{"compound": "Ta₂NaN₃", "space_group": "P3̄m1", "system": "(011̄3) facet", "method": "r²SCAN", "surface energy γ [J/m²]": 1.11}
{"compound": "MgFe2Ir2", "space_group": "P4/nmm", "system": "(001) surface", "method": "r²SCAN", "surface energy γ [J/m²]": 0.58}
{"compound": "(SF6)(F2)", "space_group": "C2/c", "system": "(20-1) surface", "method": "r2SCAN+rVV10", "surface energy γ [J/m²]": 0.11}
{"compound": "Ga₆MnAg₈GeO₈S₈", "space_group": "P1", "method": "r2SCANh", "calculated density [g/cm3]": 4.97, "E_compound − E_competing phases [meV per atom]": 118}
{"compound": "AgCd4Al(BF4)4F12", "space_group": "P-1", "system": "(001) surface", "method": "r2SCAN+rVV10", "semilocal ionization energy [eV]": 11.01, "depth of the conduction band minimum below the vacuum level in semilocal DFT [eV]": 10.26}
{"compound": "VTa₁₂O₃₃", "space_group": "C2", "method": "r²SCAN", "theoretical energy band gap [eV]": 0.00}
{"compound": "Ni15O16", "space_group": "R-3m", "method": "r²SCAN", "calculated density [g/cm3]": 6.65, "E_compound − E_competing phases [meV per atom]": 30, "E_coh [eV per atom]": 4.85, "electronic density of states at the Fermi level N(E_F) [per eV per atom]": 0.26}
{"compound": "HfY₂Ca₂Si₃O₁₃", "space_group": "P1̄", "method": "r2SCAN+rVV10", "E_compound − E_competing phases [meV per atom]": 8}
{"compound": "ReRuSiO₈", "space_group": "C222₁", "method": "r2SCAN+rVV10", "magnetization M [Bohr magnetons per atom]": 0.00}
{"compound": "NaSi6N4", "space_group": "P1", "method": "HSE", "theoretical E_g^dir [eV]": 1.80}
{"compound": "ZnSi₂N₂", "space_group": "Cmc2₁", "method": "r²SCAN", "volume [Å³/atom]": 16.7}
{"compound": "CuMgAs", "space_group": "F4̄3m", "method": "r²SCAN", "calculated density [g/cm3]": 5.35, "E_compound − E_competing phases [meV per atom]": 52, "E_coh [eV per atom]": 3.22, "electronic density of states at the Fermi level N(E_F) [per eV per atom]": 0.02}
{"compound": "Zr₅KO₂N₄", "space_group": "R3̄m", "method": "r²SCAN", "enthalpy of formation [eV per atom]": -2.20}
{"compound": "Os₆Ru₄₅W₄Ca", "space_group": "P6̄m2", "method": "r²SCAN", "enthalpy of formation [eV per atom]": 0.02}
{"compound": "CuAl2-type iron distannide", "method": "r²SCAN", "incompressibility [GPa]": 82}
{"compound": "NaRh2H7", "space_group": "Cmmm", "method": "r²SCAN", "magnetization M [Bohr magnetons per atom]": 0.00}